First-principles data

| Crystal | System | Functional | Remark | Core-level Cu 2p3/2 binding energy (from the Fermi level, calibrated to one measured line) [eV] | Core-level Cu 2p3/2 binding-energy shift (relative to the substrate's own line) [eV] | Initial-state part of the Cu 2p3/2 shift (relative to the substrate's own line) [eV] | Final-state (screening) part of the Cu 2p3/2 shift (relative to the substrate's own line) [eV] |
|---|---|---|---|---|---|---|---|
| bare (111)-oriented copper surface | surface Cu atom (bonded to 9 Cu, and to Ta of the adsorbate; level with the adsorbate-free surface's top heavy atom) beside intact adsorbed TaF5, adsorption density 1.14 nm⁻² | r²SCAN ΔSCF on r²SCAN+rVV10 geometries | its lab check passed, but had no case like this | 932.79 | -0.02 | -0.01 | -0.01 |